First-principles data

clean Si0.75Ge0.25(001)-2×1, band of the symmetric As-H stretch of AsH2 bonded to Si (one mode per cell) at the reacting site after the step AsH3(g) → AsH2* + H* (at the two atoms of one dimer (bare Si and bare Si)), 2.4 nm² cell by DFT-PBEsol (remark: not checked against measurements; the product may have lower forms) → IR intensity per cell from the dynamic dipole normal to the surface 0.8 km/mol
homogeneous gas-phase protolytic reaction between RuCl4 and N2H4 producing Ru(NH2NH)Cl3 and HCl by CCSD(T)//ωB97X-D3(BJ) (remark: the same calculation in ωB97M-V missed its lab check on activation energies; a ground state's spin is unsure; spin-contaminated; its basis overbinds saddles with such heavy atoms, so the barrier is probably too low) → enthalpic barrier at 298 K from infinitely separated reactants along the singlet reaction path -77.0 kJ mol⁻¹
H-terminated Ge(001)-(2×1) except at the reaction site, reaction Br* + H* → HBr(g) (recombinative desorption) at facing atoms of two dimer rows (Ge-Br and Ge-H), periodic surface cell, 2.56 nm² by rev-vdW-DF2//r2SCAN+rVV10 (remark: r2SCAN+rVV10 missed its lab check on barriers; a spin crossing wasn't calculated) → Ea 2.09 eV
bare Cu(111), Si atom (bonded to 2 F, and to 3 Cu of the surface) of intact adsorbed SiF2, coverage 1.14 per nm² by PBEsol ΔSCF on r2SCAN+rVV10 geometries (remark: not checked against measurements) → XPS chemical shift of Si 2p3/2 vs. Si bonded to 2 F in SiF2(g) (adsorbate-free surface work function added) -4.32 eV
a-InGaZnO (In:Ga:Zn = 10:1:1), O atom (bonded to 2 In and 1 Ga; 3.97 Å from the defect) at interstitial H (charge -1; as H on metal; nearest metals In at 1.9 Å, In at 2.0 Å, Zn at 2.5 Å, In at 3.0 Å and In at 3.6 Å) by DFT-r2SCAN (remark: not checked against measurements; a learned potential made the glass; usually not the lowest form at this charge; without the cell's charged background, about 0.2 eV higher per unit of positive charge; with the core hole its sign may differ) → initial-state O 1s binding energy relative to the average for oxygen in the defect-free film -0.18 eV, O 1s binding energy shift in the initial-state approximation, relative to the same atom without the defect -0.12 eV
amorphous Ga2O3 (a-Ga2O3), O atom (bonded to 3 Ga; 3.23 Å from the defect) (the lower in shift of 2 such) at interstitial H (charge -1; as a hydroxyl; nearest metals Ga at 2.4 Å, Ga at 2.6 Å, Ga at 2.6 Å, Ga at 2.7 Å and Ga at 2.8 Å) by DFT-r2SCAN (remark: not checked against measurements; a learned potential made the glass; metals trap two of the electrons; includes a lasting rearrangement of the glass; without the cell's charged background, about 0.2 eV higher per unit of positive charge; with the core hole its sign may differ) → initial-state O 1s binding energy relative to the average for oxygen in the defect-free film -0.73 eV, O 1s binding energy shift in the initial-state approximation, relative to the same atom without the defect -0.06 eV
a-SiO2 bearing 4.1 Si–CH3 groups per nm², one impact of a neutral 25 eV Ar atom, θi = 0°, aim point 0.1 Å off the centre of the largest gap between the top atoms, impact parameters 1.83 Å to O (1.7 Å below the top) and 1.53 Å to O (2.5 Å below the top), T = 0 K, depth zero at the host's topmost atom and positive inward by r2SCAN molecular dynamics (remark: the total energy wasn't well conserved; one trajectory, not a mean; a learned potential made the glass) → rise in potential energy 1.2 fs into the simulation -0.03 eV, rise in potential energy 7.1 fs into the simulation 0.03 eV, rise in potential energy 13 fs into the simulation 0.33 eV, rise in potential energy 19 fs into the simulation 1.19 eV, rise in potential energy 25.2 fs into the simulation 2.98 eV, rise in potential energy 31.7 fs into the simulation 5.22 eV
a-InGaZnO4 at a low density of 4.75 g/cm³, Zn atom (bonded to 4 O; 3.28 Å from the defect) at an O vacancy holding two H (charge 0; as two H on metals; the missing O was bonded to 2 In, 1 Ga and 1 Zn; nearest metals In at 2.0 Å, Ga at 2.3 Å, Zn at 2.6 Å, In at 2.6 Å and Zn at 3.5 Å) by LAK on r2SCAN geometries (remark: such values missed their lab check; a learned potential made the glass; includes a lasting rearrangement of the glass) → ⁶⁷Zn quadrupolar coupling constant C_Q -18.3 MHz
clean AlAs(001)-c(4×4)β, reaction SiH4(g) → SiH3* + H* (dissociative adsorption) at the two atoms of one dimer (bare As and bare As), middle dimer of its block, 1.28 nm² cell by RPBE//r2SCAN+rVV10 (remark: not checked against measurements; other bonds change too) → product energy relative to the isolated reactants 1.21 eV
W(110) with one atom added on the surface, reaction W* + 2 CO(g) → W(CO)2(g) at the added W atom (originally bonded to 4 W), 1.77 nm^2 surface supercell by rev-vdW-DF2//r2SCAN+rVV10 (remark: not checked against measurements) → ΔE_overall per atom removed 3.39 eV
a-Ga-Zn-O (cation ratio Ga:Zn = 1:1), O atom (bonded to 1 Ga and 2 Zn at 1.81 to 1.91 Å), melt-quench model no. 7, without defects by r2SCAN with semicore states (remark: such values missed their lab check; a learned potential made the glass) → ¹⁷O NMR quadrupolar coupling parameter C_Q 4.78 MHz
gas-phase formation of GeH3Cl and AlH(CH3)2 from GeH4 and Al(CH3)2Cl via ligand exchange by CCSD(T)//ωB97X-D3(BJ) (remark: not checked against measurements; the saddle lies below the separated products; its basis overbinds saddles with such heavy atoms, so the barrier is probably too low) → enthalpic barrier at 298 K from infinitely separated reactants along the singlet reaction path 105.9 kJ mol⁻¹